When In3Se2SF3 (space group R32) is calculated with HSE06, the theoretical minimum direct band gap is 2.229 eV. When Cd2Zn3S2Se3 (space group R3m) (+1% biaxial strain in the (11-20) plane) is calculated with HSE06, the theoretical minimum direct band gap is 1.645 eV, the strain energy E_s is 1.615 meV atom⁻¹ and the half-trace of the in-plane stress tensor (compression negative) is 1.071 GPa. When AgCuAl2S2Te2 (space group C2) is calculated with PBEsol, the theoretical minimum direct band gap is 0.831 eV. We ran vdW-DF3-opt2 on CuScCl4 (space group I-4) (same cell size and shape as CuInCl4) and found that its theoretical minimum direct band gap is 2.324 eV. When BaCaAuSb (space group F-43m) is calculated with PBEsol, the theoretical minimum direct band gap is 0.825 eV. When CsGeP (space group P3m1) is calculated with M06-2X, the theoretical minimum direct band gap is 2.756 eV. In experiments on unstrained ZnO (hexagonal, P63mc), the band gap is 3.3 eV. When body-centered tetragonal ZnO (uniaxial strain ∥ [001]: +2.4%, transverse dimensions constant) is calculated with B1WC, the theoretical minimum direct band gap is 2.191 eV. We ran r2SCAN on Ca4Se2BrCl3 (space group Cm) and found that its theoretical minimum direct band gap is 3.749 eV. We ran HSE06 on BaAg2SiS2Te2 (space group C2) (+2.4% (001) biaxial strain) and found that its theoretical minimum direct band gap is 1.772 eV, its strain energy E_s is 3.890 meV atom⁻¹ and its half-trace of the in-plane stress tensor (compression negative) is 0.901 GPa. We ran HSE06 on CdHgS2 (space group R3m) (under an applied pressure of 4.5 GPa) and found that its theoretical minimum direct band gap is 1.128 eV. We ran r2SCAN0 on full-Heusler Sr2AuBi and found that its theoretical minimum direct band gap is 1.449 eV. When Ag2ZnSnSe3S (space group Cm) is calculated with HSE06, the theoretical minimum direct band gap is 0.812 eV and the hole conductivity effective mass (directional harmonic mean) is 0.276 m_e.